Calculated properties

compound  case  method  remark  result
gaseous Co(CO)(NO)(py)  name: carbonyl(nitrosyl)(pyridine)cobalt  ωB97M-V//ωB97X-D3(BJ)  spin-contaminated  energy of the optimised cation relative to the vertically ionised molecule -0.27 eV; anion relaxation energy (E_relaxed − E_neutral geometry) -0.26 eV
gaseous LaCl3(PMe3)  name: trichloro(trimethylphosphine)lanthanum  ωB97M-V//ωB97X-D3(BJ)  -  energy of the optimised cation relative to the vertically ionised molecule -1.43 eV; anion relaxation energy (E_relaxed − E_neutral geometry) -0.53 eV
gaseous SbH(NEtMe)2  name: bis(ethylmethylamido)hydridoantimony  ωB97M-V//ωB97X-D3(BJ)  -  energy of the optimised cation relative to the vertically ionised molecule -0.48 eV
gaseous P(SMe)3  name: tris(methanethiolato)phosphine  ωB97M-V//ωB97X-D3(BJ)  -  energy of the optimised cation relative to the vertically ionised molecule -0.54 eV